First-principles data

Compound, Symmetry, Case, Theory, Remark, Result
Mg6MnGa2, P-62m, "(10-10) surface, 6.9 Å film", PBEsol+DMFT, not the ground state, highest long-lived on-site d-electron moment in the paramagnetic (PM) phase 3.483 Bohr magnetons; highest instantaneous on-site magnetic moment of the d electrons 3.582 Bohr magnetons
Co₅Cu₂(100) surface, Immm, 6.2 Å film, AM05, -, magnetic moment per atom 1.24 Bohr magnetons per atom
Nb₃Cr(110) surface, Fm-3m, 6.7 Å film, r²SCAN, -, specific surface energy 2.42 J m⁻²
Co₈Sn(100) surface, I4/mmm, 11.3 Å film, r²SCAN, -, magnetic moment per atom 1.63 Bohr magnetons per atom